Simulation summary

| Compound | Symmetry | System | Method | Remark | Result |
|---|---|---|---|---|---|
| Ca-doped tetragonal (P42/nmc) HfO2 with Ca on 3.12% of cation sites and compensating vacancies on 1.56% of O sites | - | clamped to the polar phase's (111) plane at -2% biaxial strain, in its own lowest orientation, one quasi-random Hf31CaO63 cell | r²SCAN+rVV10 | this method missed its lab check; the tetragonal cell is distorted, and is tetragonal only on average; functionals disagree widely | mean static permittivity (at fixed strain) 32.2; static permittivity normal to the film (at fixed strain, with its fourfold axis at about 55° to the film's normal) 36.2; lowest principal static permittivity (at fixed strain) 16.5; middle principal static permittivity (at fixed strain) 33.0; highest principal static permittivity (at fixed strain) 47.2 |
| TiAs2 | Pnnm | r2SCAN structure, axes c < a < b | HSE06 + Boltzmann transport with a constant relaxation time | the same calculation in r2SCAN missed its lab check on Hall coefficients for a constant mean free path; so anisotropic that a polycrystal's value can lie far from the mean | ordinary weak-field Hall coefficient at 295 K (negative if electron-like) (field along a) -18.4 ×10⁻¹⁰ m³/C; ordinary weak-field Hall coefficient at 295 K (negative if electron-like) (field along b) -5.66 ×10⁻¹⁰ m³/C; ordinary weak-field Hall coefficient at 295 K (negative if electron-like) (field along c) -52.6 ×10⁻¹⁰ m³/C; ordinary weak-field Hall coefficient at 295 K (negative if electron-like) (averaged over directions) -25.6 ×10⁻¹⁰ m³/C |
| reaction Ir(Me-amd)(CO)2(g) → Ir(s) + CH3CHNCH3(g) + HCN(g) + 2 CO(g) + 1/2 H2(g) | - | Me-amd: N,N'-dimethylacetamidinate | ωB97M(2) with measured sublimation enthalpies | the same calculation in ωB97M-V missed its lab check | reaction enthalpy at 298 K 2.70 eV |
| amorphous InGaZnO4 of low density (5.24 g/cm³) | - | Zn atom (neighbours O at 1.94 and 2.00 Å; H at 1.55 Å; nearest metal In at 2.93 Å; 1.55 Å from the defect) at an O vacancy holding one H (charge 0; as H on metal; the missing O was bonded to 1 In, 1 Ga and 1 Zn; nearest metals Zn at 2.1 Å, Ga at 2.2 Å, In at 2.3 Å, Zn at 2.8 Å and In at 3.0 Å) | HSE06 on r²SCAN geometries | a learned potential made the glass; this form is never the stable one in HSE06 | net s spin on the atom (in its PAW sphere) -0.002 electrons; net p spin on the atom (in its PAW sphere) 0.007 electrons; net d spin on the atom (in its PAW sphere) 0.006 electrons |
| Cr–Ni pair (neutral atoms, isolated) | - | lowest electronic state found, positive if the Ni end is positive | scalar-relativistic r²SCAN | - | dipole moment (0.6 Å apart) -2.03 D; dipole moment (0.7 Å apart) -2.72 D; dipole moment (0.8 Å apart) -3.05 D; dipole moment (0.9 Å apart) -3.19 D; dipole moment (1 Å apart) -2.72 D; dipole moment (1.1 Å apart) -2.90 D |
| interstitial chlorine in amorphous indium gallium zinc oxide (In:Ga:Zn = 2:1:2) | - | at a site where it rests at charge -1 as a chloride ion, with Cl bonded to Zn at 2.26 Å, Ga at 2.37 Å, Fermi level at the conduction band minimum, against ½Cl2 | HSE06 | a learned potential made the glass; not checked against measurements; one site in one model; includes a lasting rearrangement of the glass | formation energy (charge -1) -0.22 eV |
| decomposition of surface-bound CH2C(O)CHO to surface-bound CH2C(O)CO and hydrogen adatom on Cu(111) | - | - | optB88-vdW//rev-vdW-DF2 | not checked against measurements | reaction energy (each species adsorbed separately) 0.62 eV |
| gas-phase dissociative electron attachment e⁻ + SiH(NHMe) → SiH⁻ + NHMe | - | - | r²SCAN-D4//ωB97X-D3(BJ) | not checked against measurements | thermochemical threshold energy at 0 K 2.65 eV |
| Σ7 (321)[-111] symmetric tilt grain boundary in diamond-cubic Ge | - | - | r2SCAN | not checked against measurements | work of separation to the crystal's plain, relaxed faces 1.76 J/m²; work of cleaving the perfect crystal on the boundary's planes 2.39 J/m² |
| substitutional Ir on the Ru site in amorphous Ru50Zr50 | - | mean over sites | RPBE on r²SCAN geometries | the same calculation in r2SCAN missed its lab check; a learned potential made the glass; sites were chosen for an easy hop of the host's atom | activation energy of the vacancy hop relative to Ru's own (barrier difference less binding) 0.08 eV |
| hydroxylated m-HfO2(-111) (2.3 terminal OH nm⁻², 2.3 bridging OH nm⁻²) | - | reaction O-H* + O-Hf(C5H5)(NMe2)2* → (O)2Hf(C5H5)(NMe2)* + HNMe2 (later ligand exchange; following O-H* + HfCp(NMe2)3 → O-Hf(C5H5)(NMe2)2* + HNMe2; the grafted Hf is bonded to two O of the surface), 1.31 nm² cell | transition-state theory on HSE06-D3(BJ)//r²SCAN+rVV10 | r2SCAN+rVV10 missed its lab check on barriers; a higher saddle may lie on the way | log10 of the rate constant of crossing the barrier in s⁻¹ (100 °C) 2.4; log10 of the rate constant of crossing the barrier in s⁻¹ (200 °C) 4.8; log10 of the rate constant of crossing the barrier in s⁻¹ (300 °C) 6.3; log10 of the rate constant of crossing the barrier in s⁻¹ (400 °C) 7.4 |
| gas-phase dissociative ionization e⁻ + GaMe2(OAc) → GaMe2 + OAc⁺ (rearranged) + 2 e⁻ | - | - | ωB97M-V//ωB97X-D3(BJ) | not checked against measurements | thermochemical threshold energy at 0 K 12.68 eV |
| the gas-phase dissociative electron attachment e⁻ + NiCl2(SMe2) → NiCl2⁻ + Me2S | - | - | B2GP-PLYP-D3(BJ)//ωB97X-D3(BJ) | not checked against measurements | thermochemical threshold energy at 0 K -2.27 eV |
| gas-phase dissociation C5F12 → n-C3F7 + C2F5 | - | parent molecule: perfluoropentane | ωB97M-V//ωB97X-D3(BJ) | not checked against measurements | bond dissociation energy at 0 K 3.71 eV |
| NiSi | Pnma | randomly placed interstitial C atoms, 3.1 per 100 lattice sites, begun on the site that a learned potential chose | PBEsol | the interstitials may not be on their most stable site; many defects may have changed form on relaxing | shortest distance from C to the nearest C 2.82 Å; shortest distance from C to the nearest Ni 1.87 Å; shortest distance from C to the nearest Si 1.84 Å; shortest distance from Ni to the nearest Ni 2.39 Å; shortest distance from Ni to the nearest Si 2.15 Å; shortest distance from Si to the nearest Si 2.48 Å |
| zinc-blende-type AlN alloyed with B and Y at cation fractions of 12.5% and 12.5%, respectively | - | stress-free, one quasi-random Al36B6Y6N48 cell | LDA | not checked against measurements | energy relative to the wurtzite phase 45.3 meV per formula unit |
| tetragonal B2 Ta3 | P4/mbm | - | RPBE + Boltzmann transport | the same calculation in r2SCAN missed its lab check | electron mean free path at 295 K, as ρλ over the phonon-limited resistivity (along a) 15.1 nm; electron mean free path at 295 K, as ρλ over the phonon-limited resistivity (along c) 16.2 nm; current-weighted electron mean free path at 295 K (along a) 16.4 nm; current-weighted electron mean free path at 295 K (along c) 17.0 nm |
| a-Si3N4 with 4.3 NH2/nm² and 4.3 NH/nm² | - | reaction N-H* + MoO2Cl2 → N-MoO2Cl* + HCl at a full inhibitor layer of pinacolborane (bound by HBpin + H* → BC6H12O2* + H2; 1.7 per nm²), less one molecule per cell,, 1.16 nm² cell, gas at 10 Pa | transition-state theory on optB88-vdW//r²SCAN+rVV10 | not checked against measurements; its edge-sharing tetrahedra may be unusually reactive; one patch of a glass that a learned potential made; the slab has a lower form; with estimated vibrations | log10 of the net rate per site in s⁻¹, ignoring competing reactions (250 °C) 1.1; log10 of the net rate per site in s⁻¹, ignoring competing reactions (400 °C) 2.0; log10 of the net rate per site in s⁻¹, ignoring competing reactions (550 °C) 1.6 |
| gaseous ScCl2 | - | name: scandium dichloride | binary-encounter-Bethe (BEB) theory on Hartree-Fock orbitals with an ωB97M-V threshold | not checked against measurements; Hartree-Fock's electronic state may differ from DFT's | total electron-impact ionization cross section at 8 eV 0.0136 Å²; total electron-impact ionization cross section at 10 eV 0.140 Å²; total electron-impact ionization cross section at 12 eV 0.286 Å²; total electron-impact ionization cross section at 15 eV 2.08 Å²; total electron-impact ionization cross section at 20 eV 4.77 Å²; total electron-impact ionization cross section at 30 eV 7.82 Å² |
| monoclinic HfO2 (P21/c) with uncompensated O vacancies on 3.12% of O sites | - | clamped to the polar phase's (111) plane at 0% biaxial strain, in its own lowest orientation, Hf32O62 cell | r²SCAN+rVV10 | the monoclinic phase is strongly distorted | volume per cation site 34.78 Å³; mean in-plane stress (positive if tensile) 3.2 GPa |
| layered hexagonal (held flat) GaN with compensating vacancies on 2.08% of the cation sites and compensating vacancies on 2.08% of the N sites | - | stress-free, Ga47N47 cell | r2SCAN | - | lattice constant a 3.311 Å; lattice constant c 4.722 Å |
| (110) surface of silicon with every outermost atom terminated by a single hydrogen atom | - | etch step (*Si)(*SiH)2SiF + HF(g) → (*SiH)2SiF2 + *SiH (HF breaking the Si-Si back bond), 1.25 nm² cell | transition-state theory on r²SCAN+rVV10 | this method missed its lab check on barriers | log10 of the rate of crossing the barrier in s⁻¹ (from the gas at 1 Torr, per free site, 25 °C) -20.9; log10 of the rate of crossing the barrier in s⁻¹ (from the gas at 1 Torr, per free site, 250 °C) -10.5; log10 of the rate of crossing the barrier in s⁻¹ (from the gas at 1 Torr, per free site, 600 °C) -4.9; log10 of the rate constant of crossing the barrier in s⁻¹ (from the adsorbed state, 25 °C) -16.3; log10 of the rate constant of crossing the barrier in s⁻¹ (from the adsorbed state, 250 °C) -4.1; log10 of the rate constant of crossing the barrier in s⁻¹ (from the adsorbed state, 600 °C) 2.3 |
| gas-phase reaction Hf(CH3)2Cp2 + SiH(OSiH3)3 → HfH(CH3)Cp2 + Si(CH3)(OSiH3)3 | - | second reactant: a molecular model of a hydride; surface modeled: silica | ωB97M-V//ωB97X-D3(BJ) | not checked against measurements | reaction enthalpy at 298 K -30.4 kJ/mol; Gibbs energy of reaction at 100 °C and 1 bar -32.8 kJ/mol; Gibbs energy of reaction at 200 °C and 1 bar -33.5 kJ/mol; Gibbs energy of reaction at 300 °C and 1 bar -34.1 kJ/mol; Gibbs energy of reaction at 400 °C and 1 bar -34.7 kJ/mol |
| clean Mo(110) surface after uptake of 10.7 S atoms/nm² | - | 0.84 nm² cell | rev-vdW-DF2//r²SCAN+rVV10 | r2SCAN+rVV10 missed its lab check on level shifts | work function 5.29 eV; change in work function from the unmodified surface 0.51 eV |
| reaction AlH(N(CH3)2)2* → AlH(N(CH3)2)* + N(CH3)2* on Al/Co-terminated CoAl(110) | - | - | harmonic transition-state theory on r²SCAN+rVV10//rev-vdW-DF2 | the same calculation in rev-vdW-DF2 missed its lab check on barriers; the slab's lower magnetic state isn't used | log10 of the forward rate constant in s⁻¹ (200 °C) 8.6; log10 of the forward rate constant in s⁻¹ (300 °C) 9.5; log10 of the forward rate constant in s⁻¹ (400 °C) 10.2; log10 of the backward rate constant in s⁻¹ (300 °C, per site at unit coverages) 8.1; log10 of the reaction probability per collision from the gas (300 °C) 0.0 |
| cubic tungsten (W) | Im-3m | Te_W at the unstable stacking fault along the 1/2[11-1] slip path on (112) | r2SCAN | - | Bader charge of Te (on the site nearest the fault plane) -0.57 e; distance from Te to its nearest atom (on the site nearest the fault plane) 2.761 Å; Bader charge of Te (far from the fault) -0.56 e; distance from Te to its nearest atom (far from the fault) 2.796 Å; relaxation volume (far from the fault) 3.4 Å³ |
| C–Ca pair (neutral atoms, isolated) | - | lowest electronic state found | scalar-relativistic r²SCAN | - | highest occupied orbital energy (1.4 Å apart) -3.66 eV; highest occupied orbital energy (1.5 Å apart) -3.38 eV; highest occupied orbital energy (1.6 Å apart) -3.16 eV; highest occupied orbital energy (1.8 Å apart) -2.73 eV; highest occupied orbital energy (2 Å apart) -3.45 eV |
| cobalt disilicide (CoSi2) | - | (2 2 1) surface plane, fluorite structure, unreconstructed, terrace ending in a whole Si-Co-Si layer, vicinal to (111), third lowest-energy edge termination in PBEsol at midway chemical potentials, whose least coordinated atom is Co with 4 neighbours, with 1 fewer Si atom per period than the crystal and its terraces would have | LDA on rescaled PBEsol geometries | not checked against measurements | surface energy (chemical potentials midway between the pure elements' limits) 2.40 J/m² |
| In2O3 (amorphous) | - | O atom (bonded to 4 In at 2.14 to 2.32 Å), defect-free, quenched sample 3 | HSE06 on r²SCAN geometries | such values missed their lab check; a learned potential made the glass | quadrupole coupling C_Q of ¹⁷O -2.16 MHz |
| dried a-SiO2 with strained, exposed Si atoms and 1.4 free OH groups per nm² | - | N atom (in C9H24N3Zr; bonded to 2 C and Zr, and to Si of the surface) of reacted Zr(NEtMe)4 (split into C9H24N3Zr (on O and Si) and C3H8N (on Si)), coverage 0.69 per nm² | r²SCAN+rVV10 | one small patch, and a learned potential made the glass; the surface is metastable, as it has a lower form; other products may be lower | shortest bond length N-C 1.49 Å; longest bond length N-C 1.50 Å; bond length N-Zr 2.51 Å; bond length N-Si (to the surface) 1.78 Å; height above the adsorbate-free surface's top heavy atom 0.2 Å |
| the reaction Ta(N(CH3)2)5(g) + 2 SiH3CH3(g) → TaSi2(s) + 5 HCN(g) + 9/2 H2(g) + 7 CH4(g) | - | - | optB88-vdW//rev-vdW-DF2 | this method missed its lab check, putting depositions too far uphill | electronic reaction energy 5.58 eV; reaction free energy with each gas at 1 bar (200 °C) -4.61 eV; reaction free energy with each gas at 1 bar (300 °C) -6.46 eV; reaction free energy with each gas at 1 bar (400 °C) -8.31 eV |
| an extra Ru atom in hydrogenated amorphous silicon nitride (SiN:H) with 20% H | - | charge +3, Fermi level at mid-gap, mean over cells' lowest sites | r2SCAN | not checked against measurements; the glass is a bond-switching model; charge or spin leaves the guest in some cells; an electronic state is unsure; the guest binds to a flaw of the glass in some cells | solution energy (against bulk Ru) 6.78 eV; solution energy (against a free Ru atom) 0.51 eV |